Simulation summary

Si–Si bond rupture on H₂O attack in aqueous medium (silicon represented by the cluster Si(OH)3–SiH2F), +3 explicit H2O, pure H2O, associative / ωB97M-V/SMD//B3LYP-D4 (remark: this method missed its lab check; the change with temperature is unreliable) / Gibbs energy barrier at 80 °C (largest rise from the reactants or any minimum reached first) 107.6 kJ/mol / log10 of the Eyring rate per bond in s⁻¹ (80 °C, in pure water) -3.0 / Gibbs energy barrier at 160 °C (largest rise from the reactants or any minimum reached first) 123.2 kJ/mol / log10 of the Eyring rate per bond in s⁻¹ (160 °C, in pure water) -1.9